When an O atom (bonded to 2 In and 2 Zn; 3.25 Å from the defect) at an O vacancy holding two H (charge +2; as one H on metal and a hydroxyl; the missing O was bonded to 2 In and 2 Zn; nearest metals Zn at 1.7 Å, Zn at 1.9 Å, In at 2.9 Å, In at 3.4 Å and Ga at 3.5 Å) in a-InGaZnO₄ (cooling rate 270 K/ps) is calculated with LAK on r2SCAN geometries (remark: such values missed their lab check; a learned potential made the glass; includes a lasting rearrangement of the glass), the C_Q(¹⁷O) is -0.83 MHz.